Computed values

AgTaF6 [Ia-3] by r2SCAN+rVV10 => formation energy -2.99 eV per atom
Ag8Cd3MnSn4Te12S4 [Pm] by r2SCAN+rVV10 => formation energy -0.27 eV per atom
Mg4HfPd4Al [Cmmm] by r²SCAN => formation energy -0.65 eV per atom
KCa4Hg2GaC16 [P3m1] by r2SCAN+rVV10 => formation energy -0.13 eV per atom
Na2Cr2O7 [P-3] by r2SCAN+rVV10 => formation energy -1.88 eV per atom [lab value: Na2Cr2O7 (P-1): formation enthalpy = -1967 kJ/mol (298 K)]
Ho5Pt4 [Pnma] by r²SCAN => formation energy -1.30 eV per atom
LiSr2IrO6 [P1] by r²SCAN => formation energy -1.85 eV per atom
CaTiF5 [C2/c] by r2SCAN+U+rVV10 => formation energy -3.92 eV per atom
ScRh2Sn [I4/mmm] by r²SCAN => formation energy -0.94 eV per atom
orthorhombic LiO2 by r²SCAN => formation energy -0.99 eV per atom
MgSc2ZrTe6 [P-31m] by r2SCAN+rVV10 => formation energy -1.22 eV per atom
AcAgO2 [R-3m] by r²SCAN => formation energy -2.32 eV per atom
Zr3Re5Co [R-3] by r²SCAN => formation energy -0.38 eV per atom
Ca3Ni2V(P2O7)3 [P-1] by r2SCAN+U => formation energy -2.67 eV per atom
Ag8HgIn8GeTe7S7 [P1] by HSEsol => formation energy -0.32 eV per atom
Ca15PoS14 [Immm] by r²SCAN => formation energy -2.38 eV per atom